Simulation summary

Calculations on ZrBeGa (space group #187) with PBEsol yield a resistivity at 300 K of 22.8 μΩ cm. Calculations on CdTi(BO3)2 (space group #163) (gap: G0W0) with the Bethe-Salpeter equation (on r2SCAN's bands) yield a binding energy of the lowest singlet exciton by the Bethe-Salpeter equation of 0.830 eV, a height of the first bright exciton above the lowest singlet of 0.000 meV, a separation of the lowest singlet from the first that isn't dark of 0.000 meV, a total oscillator strength of the first bright exciton of 0.43 per nm³, a best-polarised oscillator strength of the first bright exciton of 0.7 per nm³ and a height of the lowest singlet exciton above the lowest triplet of 197.3 meV. With r²SCAN, we obtain for Rb2Sr(SeO3)2 (space group R-3m) a calculated least direct gap of 4.84 eV. With r²SCAN, we obtain for NaGaS2 (space group I-42d) a volume of 22.7 Å³ per atom. Calculations on Mg3In2B2 (space group #187) with PBEsol yield a phonon-limited resistivity at 300 K along the best direction of 7.59 μΩ cm, a ratio of the highest to the lowest resistivity by direction of 2.24, a phonon-limited resistivity at 77 K by Ziman's formula of 1.71 μΩ cm, a rise of the phonon-limited resistivity with temperature at 300 K of 0.37 % per K, a Drude lifetime of the electrons at 300 K of 11.0 fs and a plasma energy in PBEsol of 6.92 eV. Calculations on BaGa2Te4 (space group #66) with r2SCAN+rVV10 yield a static dielectric constant of 11.1. Calculations on Ta3WBC3 (space group #63) with r2SCAN+rVV10 yield a volume of 10.9 Å³ per atom. Calculations on LuAlO3 (space group P63/mmc) with r²SCAN yield a formation energy of -3.53 eV per atom. Calculations on ZnBe2S3 (space group Cmc21) with r2SCAN's bands fitted to HSE06's (with spin-orbit coupling) yield a band gap of the bands used, in HSE06 with spin-orbit coupling of 4.72 eV. Calculations on rock-salt TlCl (carriers: electrons) with full matrix elements in PBEsol, on HSE06's bands yield an electron mobility from full matrix elements of 41 cm²/(V s). With r²SCAN, we obtain for WTeO6 (space group #148) a hole mass in the heaviest direction of 4.09 mₑ, a holes' distance to the next band at their edge of 0.00 eV, an electrons' least distance to the next band, among the states near their edge of 1.25 eV, a holes' least distance to the next band, among the states near their edge of 0.00 eV, a distance from the electrons' edge to the other spin's of 0.00 eV and a distance from the holes' edge to the other spin's of 0.00 eV. With a learned potential, harmonic, on a structure that the potential relaxed and DFT didn't, we obtain for CuAs2Cl (space group #160) a lowest optical phonon at Γ (negative if imaginary) by a learned potential of 52 cm⁻¹, a highest phonon at Γ without the LO shift by a learned potential of 331 cm⁻¹, a lowest phonon among the waves that double the cell (negative if imaginary) by a learned potential of 28 cm⁻¹, a most imaginary phonon (negative, or 0 if there is none) by a learned potential of 0 cm⁻¹, a top of the phonon spectrum by a learned potential of 333 cm⁻¹ and a mean phonon frequency by a learned potential of 163 cm⁻¹. With r²SCAN, we obtain for CsNbB2O6 (space group #8) a bulk modulus of 86 GPa. With HSE06, we obtain for TaOF3 (space group Imm2) a calculated band gap of 4.98 eV. With r2SCAN+rVV10, we obtain for KCu2VS4 (space group Ama2) a density of 3.35 g/cm³, an energy above competing phases of -6 meV/atom and a cohesive energy of 4.26 eV/atom. Calculations on ordered Sr0.5Ca0.5PbS2 (space group #99) with r²SCAN yield a density of 5.32 g/cm³, an energy above competing phases of 22 meV/atom and a cohesive energy of 4.21 eV/atom.